Computed values

CrN3TiW (No. 156), neutral Cr-on-W antisite (Cr_W), calculated in a cell of 24 atoms; PBEsol; average DOS within approximately ±0.4 eV of the Fermi level: 0.530 states/eV per atom; spin polarization P close to the Fermi level: 3.32 %; net spin magnetic moment per cell: 0.396 μB; max. atomic spin moment ms: 0.143 μB
B5P2AsSb2 (P1); LDA; calculated band gap: 1.0 eV